Simulation summary

[rev-vdW-DF2] adsorbed HCOO on Me-amd-precovered (3.1 nm⁻²) Ru(0001), 1.59 nm² cell, Me-amd: N,N'-dimethylacetamidinate: q_Bader(ads) = -0.67 e, ΔΦ (after minus before adsorption) = 0.02 eV, highest harmonic wavenumber of the adsorbate = 2844 cm-1
[rev-vdW-DF2] C6H6-precovered Mo(110) (1.7 C6H6 per nm²) with adsorbed CH2CH2OH, 1.75 nm² cell: q_Bader(ads) = -0.55 e, ΔΦ (after minus before adsorption) = -0.16 eV, highest harmonic wavenumber of the adsorbate = 3350 cm-1